First-principles data

formula; symmetry; system; method; remark; result
AlN; -; Sc–vacancy complex (Sc_Al–Va_N), defect charge of +3; DFT-r2SCAN; such values missed their lab check; initial-state N 1s core-level binding energy shift relative to the pristine crystal for an atom 5.1 Å from the defect center 2.00 eV
h-BN; #194; Si–vacancy complex (Si_B–Va_N), experimental lattice constants, q = -2; DFT-r2SCAN; such values missed their lab check; "initial-state N 1s core-level binding energy shift relative to the pristine crystal for an atom 1.9 Å from the defect center -2.60 eV; initial-state N 1s core-level binding energy shift relative to the pristine crystal for an atom 2.0 Å from the defect center -2.70 eV; initial-state N 1s BE shift vs. the perfect crystal (avg. of 2 atoms, 2.8 Å from defect center) -2.21 eV; initial-state N 1s core-level binding energy shift relative to the pristine crystal for an atom 2.9 Å from the defect center -2.15 eV; initial-state N 1s BE shift vs. the perfect crystal (avg. of 2 atoms, 3.1 Å from defect center) -1.56 eV; initial-state N 1s core-level binding energy shift relative to the pristine crystal for an atom 3.2 Å from the defect center -2.10 eV"
GaN; -; Al–Be complex (Al_Ga–Be_i), defect charge of +2; DFT-r2SCAN; such values missed their lab check; "initial-state N 1s BE shift vs. the perfect crystal (avg. of 2 atoms, 1.4 Å from defect center) 1.30 eV; initial-state N 1s core-level binding energy shift relative to the pristine crystal for an atom 2.5 Å from the defect center 0.56 eV; N 1s binding energy shift from the defect-free crystal in the initial-state approximation, for one atom 2.7 Å from the defect centre (lower value of 2 site types at this distance) 0.52 eV; N 1s BE shift vs. defect-free bulk in the initial-state approximation (single atom 2.7 Å from the defect centre, higher-valued of 2 environments at this distance) 1.42 eV; initial-state N 1s core-level binding energy shift relative to the pristine crystal for an atom 3.0 Å from the defect center 0.77 eV; initial-state N 1s BE shift vs. the perfect crystal (avg. of 2 atoms, 3.8 Å from defect center) 0.79 eV"